Computed values

Q: What does rev-vdW-DF2 give for cyclo[CH2CH2CH2CHCHCH] adsorbed on Co(0001)?
A: The shortest C–Co bond length between adsorbate and surface is 2.02 Å and the maximum C–C bond distance in the adsorbate is 1.52 Å.